First-principles data

a free-standing (001) film of 2 cation layers cut from tetragonal (P42/nmc) HfO2, indexed on a 3.6 × 3.6 × 5.2 Å cell, with 2 × (O replaced by 2 F) on each face per 25 Å² cell by r2SCAN+rVV10 (remark: not checked against measurements) => total energy of the corresponding bulk phase relative to the bulk m-phase (P21/c) 127.8 meV per cation